First-principles data

formula, case, functional, ECN(Sn), mean bond distance of Sn to its bonded neighbours [Å], ECN(Hf), mean bond distance of Hf to its bonded neighbours [Å], ECN(Zr), mean bond distance of Zr to its bonded neighbours [Å]
antipolar orthorhombic (Pbca) Hf0.5Zr0.5O2 with Sn on 6.25% of the cation sites, "clamped to the polar phase's (111) plane at -2% biaxial strain, in its own lowest orientation, one quasi-random Hf15Zr15Sn2O64 cell", r2SCAN+rVV10, 6.8, 2.113, 6.8, 2.123, 6.8, 2.134